DFT results

* Ni2Sn2Al (P-3m1): PBEsol density of states within about 0.4 eV of the Fermi level 0.493 states/eV per atom, highest zone-centre vibration of the computed cell 270.5 cm⁻¹
* HgCdSe2 (I-42d): PBEsol volume 28.6 Å³ per atom
* TaNi4Zn (F-43m): r²SCAN formation energy -0.21 eV per atom
* SnGeSi2C2 (Pmm2), 2 + 2 superlattice: vdW-DF2 density of states within about 0.4 eV of the Fermi level 0.208 states/eV per atom
* TaNbCo4 (F-43m), 1 + 1 superlattice: PBEsol density of states within about 0.4 eV of the Fermi level 1.463 states/eV per atom
* cubic barium metaplumbate: r²SCAN density 8.243 g/cm³, mean distance to the nearest neighbour 2.324 Å, lattice constant a 4.292 Å, mean distance from Pb to its 6 nearest neighbours 2.146 Å [lab value: density 8.3 g/cm³ (perovskite), a = 4.273 Å (cubic perovskite)]
* Ca2Ni3CuGe2 (P3m1): WC density of states within about 0.4 eV of the Fermi level 0.521 states/eV per atom
* W2Co5Ir5 (Pmmm), 1 + 1 superlattice: PBEsol+DMFT calculated band gap 0.00 eV